HSE06 ΔSCF on r2SCAN+rVV10 geometries run on α-cristobalite SiO2(101) slab terminated by 2.4 Me3SiO and 2.4 OH groups per nm² of surface, surface C atom (bonded to 3 H, and to C of the adsorbate; 1.4 Å below the adsorbate-free surface's top heavy atom) beside reacted hexafluoroacetylacetone (enol) (turned into C6H5F6O2 (with CH3 from the slab, on Si)), surface concentration Γ = 0.61 nm⁻² (remark: its lab check passed, but had no case like this; one of several forms of this termination; other products may be lower) finished: C 1s XPS peak position on a binding-energy scale zeroed at the adsorbate-free surface's vacuum level and calibrated with one measured line = 289.73 eV